According to HSE06, the (0001) surface of rhombohedral AlLiK2F6 in R-3m, #166 (outermost layer half a plane of Li, subsurface K, from the bulk band edges) has a CBM depth below vacuum of -1.51 eV.
According to HSE06, a Ti_Al-O_N pair in wurtzite aluminum nitride has an Eb (positive if bound) for (O_N–Ti_Al) (q = +2) from O_N (q = +1) + Ti_Al (q = +1) of -0.76 eV, an Eb (positive if bound) for (O_N–Ti_Al) (q = +1) from O_N (q = +1) + Ti_Al (q = 0) of 0.30 eV, an Eb (positive if bound) for (O_N–Ti_Al) (q = 0) from O_N (q = +1) + Ti_Al (q = -1) of 1.21 eV and an Eb (positive if bound) for (O_N–Ti_Al) (q = -1) from O_N (q = 0) + Ti_Al (q = -1) of 1.23 eV.
According to HSE06, the point defect V_Te in rock-salt barium telluride (remark: further charges may be stable) has a (1+/2+) charge transition level above the VBM of 1.32 eV, a (1+/2+) charge transition level below the CBM of 0.99 eV, a (0/1+) charge transition level above the VBM of 2.28 eV and a (0/1+) charge transition level below the CBM of 0.03 eV.
According to DD-RSH-CAM, O vacancy in karrooite (MgTi2O5) in Cmcm (site 8f at 0 0.05 0.11) (remark: further charges may be stable) has a (1+/2+) charge transition level above the VBM of 4.06 eV, a (1+/2+) charge transition level below the CBM of 1.87 eV, a (0/1+) charge transition level above the VBM of 5.69 eV and a (0/1+) charge transition level below the CBM of 0.24 eV.